{"formula": "La4CuO7", "sg": "C2/m, monoclinic", "xc": "r2SCAN+rVV10", "density [g/cm^3]": 6.75, "energy above the lowest-energy combination of other phases [meV per atom]": -6, "cohesive energy of the solid [eV per atom]": 6.69}
{"formula": "Al3O3N", "sg": "R-3m, rhombohedral", "xc": "r²SCAN", "density [g/cm^3]": 3.74, "energy above the lowest-energy combination of other phases [meV per atom]": 57, "cohesive energy of the solid [eV per atom]": 6.21, "measured": "Al3O3N (cubic, Fd-3m): density = 3.78 g/cm³ (calculated from lattice parameter)"}
{"formula": "BaVTeO6", "sg": "P-31c", "xc": "r²SCAN", "density [g/cm^3]": 5.10, "energy above the lowest-energy combination of other phases [meV per atom]": 55, "cohesive energy of the solid [eV per atom]": 5.12}
{"formula": "Rh6In3Sn2B2", "sg": "P-62m", "xc": "r²SCAN", "density [g/cm^3]": 9.66, "energy above the lowest-energy combination of other phases [meV per atom]": 11, "cohesive energy of the solid [eV per atom]": 4.99, "DOS(EF) [per eV per atom]": 0.28}
{"formula": "LiTiPtAl", "sg": "F-43m, cubic", "xc": "r2SCAN+rVV10", "density [g/cm^3]": 8.12, "energy above the lowest-energy combination of other phases [meV per atom]": -143, "cohesive energy of the solid [eV per atom]": 5.01}
{"formula": "Ba2Zn3Si", "sg": "Fmmm, orthorhombic", "xc": "r²SCAN", "density [g/cm^3]": 4.99, "energy above the lowest-energy combination of other phases [meV per atom]": 43, "cohesive energy of the solid [eV per atom]": 2.51, "DOS(EF) [per eV per atom]": 0.40}
{"formula": "La7GaNb24O72", "sg": "Cm", "xc": "r²SCAN", "density [g/cm^3]": 5.04, "energy above the lowest-energy combination of other phases [meV per atom]": 40, "cohesive energy of the solid [eV per atom]": 6.79}
{"formula": "LaFe4Al8", "sg": "I4/mmm, tetragonal", "xc": "r²SCAN", "density [g/cm^3]": 4.83, "energy above the lowest-energy combination of other phases [meV per atom]": -10, "cohesive energy of the solid [eV per atom]": 4.28, "DOS(EF) [per eV per atom]": 0.49}
{"formula": "K3BiCd2O6", "sg": "C2/m, monoclinic", "xc": "r²SCAN", "density [g/cm^3]": 5.87, "energy above the lowest-energy combination of other phases [meV per atom]": -52, "cohesive energy of the solid [eV per atom]": 3.43}
{"formula": "weberite-type Ag2Te2O7", "xc": "r²SCAN", "density [g/cm^3]": 6.84, "energy above the lowest-energy combination of other phases [meV per atom]": -1, "cohesive energy of the solid [eV per atom]": 3.51, "DOS(EF) [per eV per atom]": 0.09}
{"formula": "alpha-SnWO4", "xc": "r2SCAN+rVV10", "density [g/cm^3]": 7.49, "energy above the lowest-energy combination of other phases [meV per atom]": 0, "cohesive energy of the solid [eV per atom]": 5.92}
{"formula": "SbAsTeSe2", "sg": "R3m, rhombohedral", "xc": "r2SCAN+rVV10", "density [g/cm^3]": 5.97, "energy above the lowest-energy combination of other phases [meV per atom]": 6, "cohesive energy of the solid [eV per atom]": 2.92}